| Compound | Space group | System | Theory | Remark | Result |
|---|---|---|---|---|---|
| O/Ir(111) at θ = 1/4 ML, fcc hollow sites, (2×2) | - | band of the twist of CH2 bonded to C and Ir (mixed with the twist of CH2 bonded to two C; wag of CH2 bonded to C and Ir; one mode per cell) at the reacting site after the step Ru(EtCp)2 → C14H17Ru* + H* (Ru(EtCp)2 dissociates at a C-H bond of an ethyl's CH3), slab model with a cell area of 1.0 nm² | PBEsol | such values missed their lab check in r2SCAN+rVV10; the product may have lower forms | harmonic wavenumber 1054 cm-1 |
| parallel GaSe homobilayer undergoing a sliding-induced stacking transition from AbbA BccB to AbbA CaaC | - | -4% equibiaxial strain, bottom-up stacking notation, uppercase anions | r2SCAN+rVV10 | this method missed its lab check | width of a shear domain wall (Frenkel-Kontorova model) 5.26 nm |
| GaAlAs2 (P-4m2) with Se on 6.25% of the As sites (1.4×10²¹ cm⁻³) | - | ordered alloy, periodic array of neutral dopants, at the undoped r2SCAN lattice, no spin-orbit coupling | TASK on r2SCAN geometries | not checked against measurements; the sampled k-points may miss some valleys | Fermi level above the conduction band edge 0.568 eV |
| bare monoclinic ZrO2(-111) | - | Cl atom (in Cl2P; bonded to P, and to Zr of the surface; one of 2 alike) of reacted PCl3 (split into Cl2P (on O and Zr) and Cl (on Zr)), coverage 0.75 per nm² | r2SCAN ΔSCF on r2SCAN+rVV10 geometries | its lab check passed, but had no case like this; other products may be lower | core-level Cl 2p3/2 binding energy (from the vacuum level of the adsorbate-free surface, calibrated to one measured line) 204.69 eV |
| third transition structure along the Si–N scission pathway for the aqueous reaction of H₂PO₄⁻ with silicon nitride modeled as a Si(NH₂)₂(OH)-N(SiH₃)₂ cluster | - | 3 further explicit waters, etchant at 1 mol/L, associative path; at this point: H transfer | ωB97M-V/SMD//B3LYP-D4 | - | Si-N Wiberg bond order (bond to the leaving group) 0.47; intrinsic atomic orbital charge on the central Si 1.76 e; intrinsic atomic orbital charge on the leaving N -1.22 e |
| zinc-blende ZnS | - | nearest-neighbor Ag_Zn–V_Zn pair, charge-state-specific ground-state geometry | DD-r2SCAN | not checked against measurements | lowest principal value of the elastic dipole (positive if it expands the crystal) (charge -2, Fermi level at the valence band top) -3.2 eV; middle principal value of the elastic dipole (positive if it expands the crystal) (charge -2, Fermi level at the valence band top) 0.7 eV; highest principal value of the elastic dipole (positive if it expands the crystal) (charge -2, Fermi level at the valence band top) 1.4 eV |
| BN | F-43m | Fe on B's site, charge -2, 3 unpaired electrons | HSE06 | from a small supercell, whose images affect the defect strongly | distance from Fe to N (the 4 nearest N) 1.83 Å; stretching force constant between Fe and N (the 4 nearest N) 20.2 eV/Å² |
| clean anatase TiO₂(101) | - | B atom (bonded to 3 F, and to O of the surface) of intact adsorbed BF3, adsorbed at a surface density of 0.86 × 10¹⁴ per cm² | r2SCAN+rVV10 | - | shortest bond length B-F 1.35 Å; longest bond length B-F 1.54 Å; bond length B-O (to the surface) 1.48 Å; height above the adsorbate-free surface's top heavy atom 1.5 Å |
| reaction Ru(Me-amd)2(CO)2(g) + AlH(CH3)2(g) → RuAl(s) + 3 C2H4(g) + 4 HCN(g) + 2 CO(g) + 9/2 H2(g) | - | Me-amd: N,N'-dimethylacetamidinate | ωB97M-V with measured sublimation enthalpies and rev-vdW-DF2's formation energy of the solid | this method missed its lab check | reaction enthalpy at 298 K 6.47 eV |
| Bi-doped ZnO (P63mc, 2.78% of Zn sites substituted, 1.2×10²¹ cm⁻³) | - | periodic charge-neutral doping, pristine r2SCAN lattice constants, SOC not included | TASK on r2SCAN geometries | not checked against measurements | shift of the valence band edge on doping (aligned at the host's cores) 0.008 eV; spectral weight kept by the valence band edge 90 %; share of the valence band edge on Bi 0.0 %; shift of the conduction band edge on doping (aligned at the host's cores) 0.245 eV; spectral weight kept by the conduction band edge 81 %; share of the conduction band edge on Bi 4.4 % |
| formation of COOH* and H* from HCOOH* on the Mo(110) slab with Cp preadsorbed at a surface density of 2.3 nm⁻² | - | periodic surface cell of 1.75 square nanometres | optB88-vdW//rev-vdW-DF2 | not checked against measurements | reaction energy (each species adsorbed separately) -0.47 eV |
| second transition state in the aqueous cleavage of the Si-N bond of SiF₃-N(SiH₃)₂ (a cluster model of silicon nitride) by water | - | no further explicit waters, etchant at 1 mol/L, associative path; at this point: H transfer | ωB97M-V/SMD//B3LYP-D4 | - | Si-N Wiberg bond order (bond to the leaving group) 0.52; intrinsic atomic orbital charge on the central Si 2.02 e; intrinsic atomic orbital charge on the leaving N -1.28 e |
| transition state for the gas-phase protolysis reaction SiHCl₂NH₂ + NH₃ → SiCl₂(NH₂)₂ + H₂ | - | singlet-state reaction | ωB97X-D3(BJ) | - | H-H distance (forming bond) 1.09 Å; H-H Mayer bond order (forming bond) 0.43 |
| clean Si(001)-(2×1) under +3.0% biaxial strain | - | reaction In (second layer) + Si (top layer) → In (top layer) + Si (second layer) (direct exchange between the top two layers; the two bonded atoms swap places directly, with no adatom or vacancy to help), 2.51 nm² simulation cell | rev-vdW-DF2//r2SCAN+rVV10 | not checked against measurements; a bare dimer is flat rather than buckled in some state; its electronic state is in doubt; on this stretched face a flat dimer may be lower | reaction energy -0.69 eV |
| (111) facet of In₂O₃ in the bixbyite structure, hydroxylated to 3.4 bridging OH per nm² | - | N atom (in C4H13N2OSn; bonded to 2 C and Sn, and to In of the surface) of the adsorbed product of the step O-Sn(NMe2)3* + H2O → O-Sn(NMe2)2(OH)* + HNMe2 (earlier: Sn(NMe2)4 binds at O-H and loses NMe2 as HNMe2), adsorbed at a surface density of 0.56 × 10¹⁴ per cm² | HSE06 ΔSCF on r2SCAN+rVV10 geometries | its lab check passed, but had no case like this; the product may have lower forms | core-level N 1s binding energy (from the vacuum level of the adsorbate-free surface, calibrated to one measured line) 402.64 eV |
| gaseous Si(NMe2)(OMe)3 | - | name: (dimethylamino)trimethoxysilane | G0W0@ωB97X-D3(BJ)//ωB97X-D3(BJ) | - | binding energy of occupied level 7 (counted from the highest, with levels of like energy grouped) 13.1 eV; binding energy of occupied level 8 (counted from the highest, with levels of like energy grouped) 13.9 eV; binding energy of occupied level 9 (counted from the highest, with levels of like energy grouped) 15.0 eV; binding energy of occupied level 10 (counted from the highest, with levels of like energy grouped) 15.5 eV; binding energy of occupied level 11 (counted from the highest, with levels of like energy grouped) 15.8 eV; binding energy of occupied level 12 (counted from the highest, with levels of like energy grouped) 16.5 eV |